DFT results

[LAK] Ge2 Pb1 Si2 Sn3 (C2, monoclinic) (remark: doubtful: it includes the strain energy of another functional's geometry): mixing energy relative to Sn2GeSi and Pb2GeSi in the I212121 structure = 1.457 meV/atom